{"formula": "PdSb₂O₆", "sg": "P3̄1m", "xc": "DFT (r2SCAN)", "mean Bader charge (Pd) [e]": 1.22, "mean Bader charge (Sb) [e]": 3.04, "mean Bader charge (O) [e]": -1.22}
{"formula": "ScMgNiIr", "sg": "F4̄3m", "xc": "DFT (r2SCAN)", "mean Bader charge (Sc) [e]": 1.57, "mean Bader charge (Mg) [e]": 1.59, "mean Bader charge (Ni) [e]": -0.84, "mean Bader charge (Ir) [e]": -2.32}
{"formula": "TlRhPaS₃", "sg": "Cmcm", "xc": "DFT (r2SCAN)", "mean Bader charge (Tl) [e]": 0.66, "mean Bader charge (Rh) [e]": -0.02, "mean Bader charge (Pa) [e]": 2.14, "mean Bader charge (S) [e]": -0.93}
{"formula": "AcZrSbO₆", "sg": "P3̄1c", "xc": "DFT (r2SCAN)", "mean Bader charge (Ac) [e]": 2.42, "mean Bader charge (Zr) [e]": 2.67, "mean Bader charge (Sb) [e]": 3.06, "mean Bader charge (O) [e]": -1.36}
{"formula": "NaHg₂O₂Cl", "sg": "P6₂22", "xc": "DFT (r2SCAN)", "mean Bader charge (Na) [e]": 0.89, "mean Bader charge (Hg) [e]": 0.93, "mean Bader charge (O) [e]": -1.02, "mean Bader charge (Cl) [e]": -0.72}
{"formula": "Au₂Zn", "sg": "I4/mmm", "xc": "DFT (r2SCAN)", "mean Bader charge (Au) [e]": -0.33, "mean Bader charge (Zn) [e]": 0.66}
{"formula": "Cs₂CaCdBi₂", "sg": "P4̄m2", "xc": "r²SCAN+rVV10", "mean Bader charge (Cs) [e]": 0.67, "mean Bader charge (Ca) [e]": 1.36, "mean Bader charge (Cd) [e]": 0.05, "mean Bader charge (Bi) [e]": -1.38}
{"formula": "Rb₄Hg₃F₁₀", "sg": "I4/mmm", "xc": "DFT (r2SCAN)", "mean Bader charge (Rb) [e]": 0.91, "mean Bader charge (Hg) [e]": 1.30, "mean Bader charge (F) [e]": -0.76}
{"formula": "La₆Ge₂Sb₃Te", "sg": "C2/m", "xc": "r²SCAN+rVV10", "mean Bader charge (La) [e]": 1.56, "mean Bader charge (Ge) [e]": -1.71, "mean Bader charge (Sb) [e]": -1.54, "mean Bader charge (Te) [e]": -1.30}
{"formula": "LaScAl₂", "sg": "P4/mmm", "xc": "DFT (r2SCAN)", "mean Bader charge (La) [e]": 1.02, "mean Bader charge (Sc) [e]": 1.33, "mean Bader charge (Al) [e]": -1.17}
{"formula": "Ni₈SiB₂", "sg": "C2/m", "xc": "DFT (r2SCAN)", "mean Bader charge (Ni) [e]": 0.00, "mean Bader charge (Si) [e]": 0.49, "mean Bader charge (B) [e]": -0.24}
{"formula": "K₄TlNp₃O₁₂", "sg": "Im3̄m", "xc": "r²SCAN+U", "mean Bader charge (K) [e]": 0.87, "mean Bader charge (Tl) [e]": 1.31, "mean Bader charge (Np) [e]": 2.81, "mean Bader charge (O) [e]": -1.10}
{"formula": "MgNi₆As₃P", "sg": "P6̄m2", "xc": "DFT (r2SCAN)", "mean Bader charge (Mg) [e]": 1.66, "mean Bader charge (Ni) [e]": 0.12, "mean Bader charge (As) [e]": -0.61, "mean Bader charge (P) [e]": -0.55}
{"formula": "VPt₉Ga₂", "sg": "P4/mmm", "xc": "DFT (r2SCAN)", "mean Bader charge (V) [e]": 1.45, "mean Bader charge (Pt) [e]": -0.38, "mean Bader charge (Ga) [e]": 0.98}
{"formula": "Ce(IO₃)₄", "sg": "P4₂/n", "xc": "r²SCAN+rVV10", "mean Bader charge (Ce) [e]": 2.54, "mean Bader charge (I) [e]": 2.71, "mean Bader charge (O) [e]": -1.11}
{"formula": "LiTl₃Mn₂Br₉", "sg": "P3̄m1", "xc": "r²SCAN+U+rVV10", "mean Bader charge (Li) [e]": 0.90, "mean Bader charge (Tl) [e]": 0.76, "mean Bader charge (Mn) [e]": 1.40, "mean Bader charge (Br) [e]": -0.67}